{"compound": "Zr2FePtSb2", "space_group": "I-42d", "method": "r2SCAN meta-GGA", "mean polar LO phonon energy [meV]": 32}
{"compound": "Mg2 Se1 Te1", "space_group": "Cm", "method": "r2SCAN+rVV10 and r2SCAN", "mean polar LO phonon energy [meV]": 39}
{"compound": "P-copper(I) tetrathiomolybdate", "method": "r2SCAN+rVV10 and r2SCAN", "mean polar LO phonon energy [meV]": 45}
{"compound": "N3 P1 Si1", "space_group": "Cc", "method": "r2SCAN meta-GGA", "mean polar LO phonon energy [meV]": 116}
{"compound": "CdS", "space_group": "P63mc", "method": "r2SCAN+rVV10 and r2SCAN", "mean polar LO phonon energy [meV]": 37}
{"compound": "KYS2", "space_group": "R-3m", "method": "r2SCAN+rVV10 and r2SCAN", "mean polar LO phonon energy [meV]": 38}
{"compound": "Cd1 O2 Zn1", "space_group": "Cmc2₁", "method": "r2SCAN meta-GGA", "mean polar LO phonon energy [meV]": 58}
{"compound": "Ag1 Al1 Ge1 Se4", "space_group": "I4̄", "method": "r2SCAN+rVV10 and r2SCAN", "mean polar LO phonon energy [meV]": 30}
{"compound": "hexagonal chromium disilicide", "method": "r2SCAN meta-GGA", "mean polar LO phonon energy [meV]": 58}
{"compound": "Sr3In2P4", "space_group": "Pnnm", "method": "r2SCAN+rVV10 and r2SCAN", "mean polar LO phonon energy [meV]": 31}
{"compound": "SrYCuS3", "space_group": "Cmcm", "method": "r2SCAN meta-GGA", "mean polar LO phonon energy [meV]": 32}
{"compound": "gamma-copper(I) bromide", "method": "r2SCAN meta-GGA", "mean polar LO phonon energy [meV]": 20}
{"compound": "Hf3 O8 Zr1", "space_group": "P1", "method": "r2SCAN meta-GGA", "mean polar LO phonon energy [meV]": 77}
{"compound": "Ba2 S2 Sn1 Te2", "space_group": "P2₁/m", "method": "r2SCAN+rVV10 and r2SCAN", "mean polar LO phonon energy [meV]": 17}
{"compound": "Bi2 Ca2 Mg1", "space_group": "Cmc2₁", "method": "r2SCAN+rVV10 and r2SCAN", "mean polar LO phonon energy [meV]": 20}
{"compound": "BaSrZn2O2Te2", "space_group": "P3m1", "method": "r2SCAN meta-GGA", "mean polar LO phonon energy [meV]": 32}
{"compound": "Cu1 Ge1 S7 Y3", "space_group": "P6₃", "method": "r2SCAN meta-GGA", "mean polar LO phonon energy [meV]": 34}
{"compound": "Al1 As1 In2 Se3", "space_group": "Cm", "method": "r2SCAN+rVV10 and r2SCAN", "mean polar LO phonon energy [meV]": 22}
{"compound": "Ga2GeSe", "space_group": "I-42d", "method": "r2SCAN meta-GGA", "mean polar LO phonon energy [meV]": 26}
{"compound": "Ga2 S2 Se2 Zn1", "space_group": "C2", "method": "r2SCAN meta-GGA", "mean polar LO phonon energy [meV]": 35}
{"compound": "Ge1 Se4 Ti1", "space_group": "Cmc2₁", "method": "r2SCAN+rVV10 and r2SCAN", "mean polar LO phonon energy [meV]": 24}
{"compound": "C₁₈H₆Mg₃O₁₂", "space_group": "R3̄", "method": "r2SCAN+rVV10 and r2SCAN", "mean polar LO phonon energy [meV]": 62}
{"compound": "monoclinic sodium hexafluoroscandate", "method": "r2SCAN meta-GGA", "mean polar LO phonon energy [meV]": 32}
{"compound": "strontium lithium nitridoaluminate", "space_group": "P1̄", "method": "r2SCAN meta-GGA", "mean polar LO phonon energy [meV]": 63}